DFT (PBEsol) gives orthorhombic ScPb2NbO6 in #38 a lattice constant a of 8.033 Å, a length of lattice vector b of 5.794 Å and a c-axis lattice parameter of 5.894 Å.

r2SCAN meta-GGA gives the orthorhombic AuCuSn8 (010) surface in #21 (5.8 Å thick layer) (remark: doubtful) a DOS within ~0.2 eV of EF of 0.445 states/eV per atom.

Experiment gives LaRu3Si2 (phase not stated) a band gap of 0 eV (a metal, no gap). DFT (PBE) predicts that hexagonal LaRu3Si2 in #191 has a calculated band gap Eg of 0.00 eV.

r2SCAN+rVV10 predicts that the Cu (110) surface (8.8 Å thick layer) has a DOS within ~0.2 eV of EF of 0.274 states/eV per atom.